bare monoclinic-phase HfO2 (001) substrate, surface Hf atom (bonded to 5 O, and to O of the adsorbate; 0.9 Å below the adsorbate-free surface's top heavy atom) beside reacted acetic acid (split into C2H3O (on Hf and O) and OH (on Hf)), adsorbed at an areal density of 0.95/nm² / HSE06 ΔSCF on r²SCAN+rVV10 geometries (remark: its lab check passed, but had no case like this; the surface is metastable, as it has a lower form; other products may be lower; less sure for a transition metal in a compound) / Hf 4f7/2 chemical shift referenced to the substrate's own Hf 4f7/2 line -0.11 eV